Computed values

BiAs2InSe2Te4 in Pm
functional: r2SCAN+rVV10
formation enthalpy: -0.15 eV atom⁻¹

Zr3Pt4Sb4 in No. 121
functional: r2SCAN+D3(BJ)
formation enthalpy: -1.01 eV atom⁻¹

CrTe3 (chromium tritelluride) in No. 11
functional: MS1
remark: doubtful: it includes the strain energy of another functional's geometry
formation enthalpy: -0.09 eV atom⁻¹

MnInAl2 in No. 139
functional: MACE-MPA-0 (machine-learned potential)
formation enthalpy: 0.07 eV atom⁻¹

BeHg3Te3S in R3m
functional: PET-OMAD-S (machine-learned potential)
formation enthalpy: -0.20 eV atom⁻¹

Ag2Co2PtAl5 in No. 12
functional: r2SCAN meta-GGA
remark: doubtful: it includes the strain energy of another functional's geometry
formation enthalpy: -0.36 eV atom⁻¹

Ba2SrWS6 in No. 12
functional: HSE06 hybrid DFT
formation enthalpy: -1.44 eV atom⁻¹

PtZrMoSe6 in No. 156
functional: r2SCAN+SOC
remark: doubtful: it includes the strain energy of another functional's geometry
formation enthalpy: -0.77 eV atom⁻¹